Calculations on CsCu3O2 [#164] with GW (G0W0@PBEsol) yield a theoretical band gap of 2.45 eV.